SnHg3Se4 (I-42m, No. 121), (100)-oriented surface, 15.7 Å thick layer; DFT-PBEsol; E_vac − E_CBM: 4.40 eV
Bi2InO4F (C2/m, No. 12), (010)-oriented surface, 6.8 Å thick layer; vdW-DF-cx; E_vac − E_CBM: 3.76 eV
BaYNO (Pca21), (100) surface, 7.1 Å film; DFT-PBEsol; E_vac − E_CBM: 1.51 eV
CoVO4 (C2/m, No. 12), (100)-oriented surface, 16.6 Å thick layer; BEEF-vdW; E_vac − E_CBM: 7.64 eV
ordered SnS1.5Te0.5, 2D slab; TM (remark: doubtful); E_vac − E_CBM: 5.56 eV
HfZrSSe3 (Cm), sheet, 1 layer; r²SCAN+rVV10; E_vac − E_CBM: 5.20 eV
AlGeO3 (P-31m, No. 162), (11-20)-oriented surface, 9.7 Å thick layer; DFT (LDA); E_vac − E_CBM: 5.47 eV
Cs2CaF4 (I4/mmm), (001) surface, 7.4 Å film; DFT-PBEsol; E_vac − E_CBM: 0.66 eV